Crystal & Case & Functional & Remark & net Bader charge of the oxygen atom in the ground state [e] & Bader atomic charge q(O) in the core-hole final state, hole charge counted [e] \\
\hline
HfO$_2$($\bar{1}$11) (monoclinic, hydroxylated, 2.3 terminal OH nm⁻² + 2.3 bridging OH nm⁻²) & surface O atom (bonded to 2 H and Hf; 0.2 Å above the adsorbate-free surface's top heavy atom) beside intact adsorbed Co(CO)3(NO), coverage 0.76 per nm² & r²SCAN on r²SCAN+rVV10 geometries & a bond of the surface opens & -1.29 & -1.05 \\